Calculated properties

Crystal	Space group	System	Method	Remark	Result
MgTe	No. 216	Br_Te defect, 1 in 27	PBEsol+D3(BJ)-ATM	doubtful	total magnetic moment per cell 0.000 μB; largest atomic spin magnetic moment 0.000 μB
Cd₅SSe₂Te₂	No. 8	-	PBEsol	-	density of states N(E) averaged over approximately E_F ± 0.4 eV 0.253 states/eV per atom
Ir5Al	Cmmm	-	r2SCAN	-	lattice parameter a 3.842 Å; unit-cell parameter b 11.61 Å; c-axis length 3.799 Å
TaNbAsP	Pc	Ti substituting for Ta (site 1 of 2), 1 in 8	r2SCAN+rVV10	doubtful	substitution energy E_sub -0.51 eV
AlGaHfMgO₆	No. 146	-	r2SCAN-L	-	energy relative to the composition-weighted average of MgGa₂HfO₆ and MgAl₂HfO₆ in their R3 forms 5.273 meV atom⁻¹
CdGaSSb	No. 160	Hg_Ga defect, 1 in 7	HSE06	-	computed largest spacing between adjacent energy levels near the Fermi level 0.476 eV; computed HOMO-LUMO gap 0.000 eV
Ag₂BaS₄V	No. 23	neutral Va_Ag defect, 32-atom cell	PBEsol+DMFT	-	largest lasting magnetic moment of any d shell in the paramagnetic regime 1.088 μB; maximum instantaneous local moment of a d shell 1.936 μB
wurtzite GaN	P63mc	V substituting for Ga, 1 in 24	r2SCAN	doubtful: two programs disagree under PBEsol	largest atomic spin magnetic moment 1.583 μB
Fe₂S₂Tl	No. 139	(100) facet, 7.3 Å film	r2SCAN	-	surface energy σ 0.85 J/m2
Al₁₁LaMn	No. 2	Zn_Al defect (next to 10 Al), 1 in 22	PET-OMat-S (machine-learned potential)	-	substitution energy E_sub -0.05 eV
GeLa₂Ni₂Si	No. 187	(11-20) facet, 6.1 Å film	HISS	-	work function φ 3.33 eV
Al₃IrTa₂	No. 194	neutral Ir_Al defect, 36-atom cell, from the pure elements	PET-OMAD-S (machine-learned potential)	-	defect formation energy -0.21 eV
Zr2Ta4C5Si	Pm	Nb substituting for Ta (6-fold site), 1 in 8	r2SCAN	-	density of states N(E) averaged over approximately E_F ± 0.4 eV 0.293 states/eV per atom
YAg2GaAl	P4/nmm	(100) surface, 4.1 Å film	optB88-vdW	-	work function φ 3.99 eV
MnPt₂Zn₈	No. 71	(001) facet, 10.5 Å film	HISS	not the ground state	density of states N(E) averaged over approximately E_F ± 0.2 eV 0.296 states/eV per atom; largest atomic spin magnetic moment 4.312 μB
At₆Rb₂Te	No. 87	(101) facet, 13.5 Å film	HSE06	-	surface energy σ 0.04 J/m2
CuGeNi₂O₆	No. 146	-	AM05	doubtful: it includes the strain energy of another functional's geometry	ΔE_f -0.96 eV atom⁻¹
AlBaZn₂	No. 160	neutral v_Zn defect (site 1 of 2), 32-atom cell	r2SCAN	-	density of states N(E) averaged over approximately E_F ± 0.4 eV 0.614 states/eV per atom
BiBr₆CsGe	No. 149	-	PET-MAD-S 1.6 (machine-learned potential)	-	c44 5.26 GPa; Poisson's ratio (Hill) 0.372
ε-OTi	-	Nb_Ti defect (3-fold site), 1 in 18	HSE06	doubtful: the average over energy may be far from the value at the Fermi level itself, and can even change the other way	density of states N(E) averaged over approximately E_F ± 0.4 eV 0.198 states/eV per atom
Fe₃Ni	No. 166	(0001) facet, 5.7 Å film	r2SCAN	-	density of states N(E) averaged over approximately E_F ± 0.2 eV 0.741 states/eV per atom; spin polarization around the Fermi energy -58.55 %; largest atomic spin magnetic moment 3.175 μB
AgTiZr	-	thin film exposing the (100) face, about 9 Å thick, with Hg for the outermost Ag	r2SCAN	-	density of states N(E) averaged over approximately E_F ± 0.2 eV 0.878 states/eV per atom; spin polarization around the Fermi energy 10.20 %; largest atomic spin magnetic moment 1.470 μB
FeN₃Sr₃	No. 176	neutral v_Fe defect, 28-atom cell	SOGGA	-	density of states N(E) averaged over approximately E_F ± 0.4 eV 0.501 states/eV per atom; spin polarization around the Fermi energy 12.04 %; total magnetic moment per cell 1.109 μB; largest atomic spin magnetic moment 1.374 μB
CoMn₂Ni₄Pd	No. 47	Ru_Co defect, 1 in 4	r2SCAN	-	density of states N(E) averaged over approximately E_F ± 0.4 eV 0.698 states/eV per atom; spin polarization around the Fermi energy -23.88 %; total magnetic moment per cell 46.36 μB; largest atomic spin magnetic moment 3.737 μB
CdSSeZn	No. 31	(110) facet, 14.0 Å film	HSE06	-	ionisation energy 6.42 eV
GeNi₃Se₄	No. 121	neutral Se_Ge defect, 32-atom cell	r2SCAN	-	mean radial shift ⟨Δr⟩ of the defect's first neighbours (negative if inward) 0.160 Å; greatest distance moved by any host atom 0.176 Å
Ag2HgBr4	I-4	-	HSE06	-	bulk modulus 9 GPa
Ga2Al3As3Sb2	I-4m2	(100) surface, 8.3 Å film	HSE06	-	electron affinity 3.89 eV
PbSeSn₄Te₄	No. 139	-	PBEsol	without LO-TO splitting	maximum zone-center phonon frequency (no LO-TO splitting) 118 1/cm
Ba3CaMg	Cmcm	(001) surface, 12.5 Å film	r2SCAN+SOC	-	work function φ 2.46 eV
B₄HfZr	No. 191	(11-20) facet, 7.9 Å film	r2SCAN	-	surface energy σ 3.64 J/m2
AuCuPd₆Sn₄	No. 164	Ag_Au defect, 1 in 4	r2SCAN+SOC	-	density of states N(E) averaged over approximately E_F ± 0.4 eV 0.334 states/eV per atom